Calculated properties

- HfZrO4 (space group Pc), Ta on Hf's site next to Y on Zr's site, polar orthorhombic phase, Hf and Zr in alternate (001) planes, charge +1, spin 1/2, about C1 symmetry, nucleus: O with 2 Hf at 2.09 to 2.13 Å, 1 Zr at 2.20 Å and 1 Y at 3.02 Å, 2.7 Å from the atom with the most spin: r2SCAN on HSE06 geometries (remark: a lower, rearranged state exists) quadrupole coupling eQVzz/h of ¹⁷O 0.87 MHz, net spin on the atom (in its Voronoi cell) 0.068 electrons